Computed values

Calculations on the complex formed by N replacing O and interstitial H in α-quartz GeO2 (charge 0, C1 symmetry, local vibrational mode: the 3rd highest of 3, a bend or wag of H across its bond to N, in a phonon gap) with PBEsol at r2SCAN's lattice (remark: its lab check passed, but had no case like this) yield an ω_harm of 685 cm-1. Calculations on the band of the wag of CH2 bonded to C and N (mixed with the umbrella of CH3 bonded to C; 4 modes per cell) at the reacting site after the step O-H* + Hf(NEt2)4 → O-Hf(NEt2)3* + HNEt2 on hydroxylated α-cristobalite SiO2(101) (single silanols, 4.9 OH/nm²) (1.6 nm² cell) with GGA-PBEsol (remark: such values missed their lab check in r2SCAN+rVV10; the product may have lower forms) yield an intensity-weighted average harmonic wavenumber of 1334 cm-1.